Ca3AsSb (space group Pmm2, orthorhombic), (001) in-plane biaxial strain of +1% by PBE (remark: doubtful) → mh* (harmonic average over directions) 0.707 m_e
Sr3HfTi2O9 (space group P4/mmm), -1.2% uniaxial strain along [001] by r²SCAN (remark: doubtful) → mh* (harmonic average over directions) 1.244 m_e
LiFe6Ga4 (space group R-3m, rhombohedral), (0001) in-plane biaxial strain of -1.5% by PBE → total magnetic moment per atom 1.1 μ_B/atom
WPdSi (space group Cm, monoclinic), same cell size and shape as WGeSi by r²SCAN → nearest-neighbor distance averaged over all atoms 2.546 angstrom, ⟨d⟩ from the Pd site to its 10 NNs 2.708 angstrom
L12 PtFe3 (space group Pm-3m) by rVV10 → density of electronic states g(E) within roughly 0.2 eV on either side of the Fermi level 1.164 states/eV per atom, average vF 3.018 10⁵ m/s, spin polarization near the Fermi level -55.76 %, largest atomic spin magnetic moment 2.700 μ_B [lab value: ordered moment 2.7 μB (ordered fcc, for Fe)]
Ga2BN3 (space group R3) by PET-MAD-S 1.6 (machine-learned potential) → formation energy from the elements -0.6 eV atom⁻¹
In2SeS (space group P3m1, trigonal) by GW (G0W0 from PBE) → calculated Eg 1.2 eV
PtS (space group P4_2/mmc, tetragonal), (100) in-plane biaxial strain of -1.5% by rev-vdW-DF2 → lowest optical phonon frequency at Γ (imaginary shown as negative) 105.6 cm⁻¹
TiNb3Ru4 (space group Cmmm, orthorhombic), under uniaxial strain of -1% in the [100] direction by PBE → cell volume per atom 16 Å³/atom
LiAgH2 (space group R-3m, rhombohedral) by PBEsol → lowest optical phonon frequency at Γ (imaginary shown as negative) -361.5 cm⁻¹
La6ZnAlC2 (space group P4/mmm, tetragonal) by PBEsol → density of electronic states g(E) within roughly 0.2 eV on either side of the Fermi level 1.049 states/eV per atom
PbGe3 (space group P-4m2, tetragonal) by SevenNet-l3i5 (machine-learned potential) → modulus of rigidity (Hill average) 13.73 GPa, isotropic Young's modulus in the Voigt–Reuss–Hill (VRH) scheme 37.74 GPa, elastic constant C11 66.18 GPa, elastic constant C12 38.90 GPa, elastic constant C13 41.82 GPa, elastic constant C33 73.37 GPa